Simulation summary

Formula  System  Functional  Remark  Result
wurtzite aluminum nitride  nickel incorporated on the aluminum sublattice, charge +1, spin 1, about C3v symmetry, nucleus: Al with 4 N at 1.89 Å, 5.03 Å from the atom with the most spin  HSE  may be spin-contaminated  e²qQ/h of ²⁷Al 0.47 MHz; net unpaired spin inside the atomic Voronoi polyhedron 0.002 electrons; integrated d spin density inside the atomic PAW sphere 0.001 electrons
alpha-aluminum oxide  manganese incorporated on the aluminum sublattice, charge +1, spin 3/2, about C3 symmetry, nucleus: Al with 6 O at 1.83 to 2.02 Å, 2.66 Å from the atom with the most spin  HSE  -  e²qQ/h of ²⁷Al 4.67 MHz; η 0.00; net unpaired spin inside the atomic Voronoi polyhedron 0.002 electrons; PAW-sphere s spin population of the atom 0.001 electrons; p-orbital spin population in the atom's PAW sphere 0.001 electrons